formula; symmetry; system; theory; result
LiRuO3; R-3c, no. 167; Li-site Mg, 1 in 8; PBEsol+DMFT; "long-time d-shell moment in the paramagnet (maximum over sites) 0.915 μB; instantaneous d-shell moment (maximum over sites) 1.889 μB"
HfMoO4; Cmmm, no. 65; -; r2SCAN+D3(BJ)-ATM; "spin polarization near E_F 99.98 %; maximum local spin moment 1.336 μB"